According to evGW0@r2SCAN, BeGaAlTe4 (I-4) has a calculated direct band gap of 2.642 eV.